Simulation summary

At the LDA level, tetragonal (P42/nmc) HfO2 with Ce on 9.38% of the cation sites (stress-free, one quasi-random Hf29Ce3O64 cell) shows a minimum pseudocubic lattice parameter of 5.037 Å, an intermediate-length cell edge in the pseudocubic setting of 5.049 Å and a pseudocubic long-axis length of 5.113 Å. At the r2SCAN+rVV10 level, the polar Pca2₁ phase of Hf0.5Zr0.5O2 with 6.25 cat.% Sc and compensating vacancies on 1.56% of O sites (coherent with the (001) plane of the polar phase at -3% biaxial strain, in its own most stable orientation, one SQS supercell (Hf15Zr15Sc2O63)) (remark: not checked against measurements) shows a minimum pseudocubic lattice parameter of 4.889 Å, an intermediate-length cell edge in the pseudocubic setting of 5.084 Å and a pseudocubic long-axis length of 5.303 Å. At the PBEsol level, Ga-doped monoclinic ZrO2 (P21/c) with Ga on 6.25% of cation sites and charge-compensating vacancies on 1.56% of O sites (coherent with the (001) plane of the polar phase at +2% biaxial strain, in its own most stable orientation, one SQS supercell (Zr30Ga2O63)) (remark: not checked against measurements) shows a minimum pseudocubic lattice parameter of 5.137 Å, an intermediate-length cell edge in the pseudocubic setting of 5.142 Å and a pseudocubic long-axis length of 5.352 Å. According to PBEsol, Mg-doped monoclinic ZrO2 (P21/c) with Mg on 3.12% of cation sites and charge-compensating vacancies on 1.56% of O sites (coherent with the (111) plane of the polar phase at 0% biaxial strain, in its own most stable orientation, one SQS supercell (Zr31MgO63)) (remark: not checked against measurements; the monoclinic phase is strongly distorted) has a minimum pseudocubic lattice parameter of 5.086 Å, an intermediate-length cell edge in the pseudocubic setting of 5.180 Å and a pseudocubic long-axis length of 5.377 Å. According to r2SCAN, Y-doped monoclinic Hf0.5Zr0.5O2 (P21/c) with Y on 6.25% of cation sites and charge-compensating vacancies on 1.56% of O sites (coherent with the (111) plane of the polar phase at 0% biaxial strain, in its own most stable orientation, one SQS supercell (Hf15Zr15Y2O63)) (remark: not checked against measurements; the monoclinic phase is strongly distorted) has a minimum pseudocubic lattice parameter of 5.108 Å, an intermediate-length cell edge in the pseudocubic setting of 5.205 Å and a pseudocubic long-axis length of 5.409 Å. According to r2SCAN, Ba-doped, O-deficient tetragonal HfO2 (P42/nmc) with Ba on 3.12% of cation sites and compensating vacancies on 1.56% of O sites (coherent with the (111) plane of the polar phase at 0% biaxial strain, in its own most stable orientation, one SQS supercell (Hf31BaO63)) (remark: not checked against measurements; the tetragonal cell is distorted, and is tetragonal only on average) has a minimum pseudocubic lattice parameter of 5.105 Å, an intermediate-length cell edge in the pseudocubic setting of 5.112 Å and a pseudocubic long-axis length of 5.134 Å. At the PBEsol level, Ba-doped, O-deficient tetragonal ZrO2 (P42/nmc) with Ba on 6.25% of cation sites and compensating vacancies on 3.12% of O sites (coherent with the (001) plane of the polar phase at 0% biaxial strain, in its own most stable orientation, one SQS supercell (Zr30Ba2O62)) (remark: not checked against measurements; the tetragonal cell is distorted, and is tetragonal only on average) shows a minimum pseudocubic lattice parameter of 5.049 Å, an intermediate-length cell edge in the pseudocubic setting of 5.158 Å and a pseudocubic long-axis length of 5.299 Å. At the r2SCAN level, (Sc,Nb)-codoped Hf0.5Zr0.5O2 in the non-polar Pbcn phase, with Sc on 12.5% and Nb on 12.5% of cation sites (zero stress, one Hf12Zr12Sc4Nb4O64 special quasirandom structure (SQS)) (remark: not checked against measurements) shows a minimum pseudocubic lattice parameter of 4.909 Å, an intermediate-length cell edge in the pseudocubic setting of 5.207 Å and a pseudocubic long-axis length of 5.728 Å.